atomic Rh adsorbed on Al/Rh-terminated RhAl(110) was studied in rev-vdW-DF2, where its smallest bond length between Rh of the adsorbate and Al of the surface equals 2.32 Å and its shortest bond between an Rh atom of the adsorbate and an Rh atom of the surface equals 2.76 Å.